We ran LDA on r²SCAN+rVV10 geometries on a free-standing (001) film of 2 cation layers cut from tetragonal (P42/nmc) Hf0.5Zr0.5O2 (indexed on a 3.6 × 3.6 × 5.2 Å cell, Hf and Zr in alternate planes, with 2 H2O taken up on each face per 26 Å² cell) (remark: not checked against measurements; it may have no barrier to the lower form; only metastable) and found that its energy relative to the bulk monoclinic (P21/c) phase and free H2O at 0 K is -305.2 meV per cation.